Calculated properties

compound	space group	system	method	remark	result
HfNbSn2S8	P3m1	substitutional Te impurity at the S site (site 7 of 8), 1 in 24	optB88-vdW	doubtful: the cells may differ in a second way, such as a distortion that only some of them made, so their differences needn't come from the stated change	density of states within about 0.4 eV of the Fermi level 0.232 states/eV per atom
pyrochlore Lu2Ir2O7	-	-	optPBE-vdW	-	density of states within about 0.4 eV of the Fermi level 0.461 states/eV per atom
Cr3Si-type Mo3Pt	-	substitutional Fe impurity at the Pt site, 1 in 8	HSE12s	doubtful: the cell isn't fully relaxed	density of states within about 0.4 eV of the Fermi level 0.770 states/eV per atom; spin polarisation near the Fermi level 0.06 %; net spin moment of the cell 3.762 μB; largest spin moment on one atom 3.586 μB
CaAu5Ga	I-4m2	-	SCAN+rVV10	-	density of states within about 0.4 eV of the Fermi level 0.330 states/eV per atom
MgRuNiGa	Pmmm	neutral interstitial H, 32-atom cell	GGA-PBEsol	-	density of states within about 0.4 eV of the Fermi level 0.516 states/eV per atom
Hf2ZrAgN	P4/mmm	-	HSE06 hybrid DFT	-	density of states within about 0.4 eV of the Fermi level 0.369 states/eV per atom
BaSrRh2Co2Sn4	Imma	-	r2SCAN meta-GGA	-	density of states within about 0.4 eV of the Fermi level 0.775 states/eV per atom; energy of mixing from BaRhCoSn2 and SrRhCoSn2 in the P4/nmm structure 2.740 meV/atom
Cu3AlS4	I-42m	neutral Al-on-Cu antisite defect (site 1 of 2), 40-atom cell	r2SCAN+D3(BJ)-ATM	-	density of states within about 0.4 eV of the Fermi level 0.561 states/eV per atom
L12 MnNi3	Pm-3m	substitutional Fe impurity at the Ni site, 1 in 24	r2SCAN+rVV10	-	density of states within about 0.4 eV of the Fermi level 0.629 states/eV per atom; spin polarisation near the Fermi level -26.91 %; net spin moment of the cell 46.93 μB; largest spin moment on one atom 3.625 μB
NiNb2S6	C2/m	neutral S vacancy (next to 2 Nb and 1 Ni), 27-atom cell	r2SCAN meta-GGA	-	density of states within about 0.4 eV of the Fermi level 0.249 states/eV per atom
Cs2WClBr5	I4mm	substitutional Na impurity at the Cs site, 1 in 8	SCAN+rVV10	-	density of states within about 0.4 eV of the Fermi level 0.840 states/eV per atom
Ca2MgPt7P3	I-4m2	neutral vacancy on the Pt sublattice (site 2 of 4), 26-atom cell	r2SCAN+rVV10	-	density of states within about 0.4 eV of the Fermi level 0.324 states/eV per atom
Ti4VC2N3	R3m	substitutional Pb impurity at the Ti site (site 1 of 4), 1 in 16	r2SCAN+SOC	-	density of states within about 0.4 eV of the Fermi level 0.398 states/eV per atom
YCoAl5	P4/mmm	-	OFR2	-	density of states within about 0.4 eV of the Fermi level 0.309 states/eV per atom
SnGe4	Cm	Al substituting for Sn (site 1 of 2), 1 in 6	WC	-	density of states within about 0.4 eV of the Fermi level 0.143 states/eV per atom
Sr2Zn4Ga3Ge	C222	neutral Ga-on-Zn antisite defect (site 3 of 3), 30-atom cell	r2SCAN+D3(BJ)	-	density of states within about 0.4 eV of the Fermi level 0.314 states/eV per atom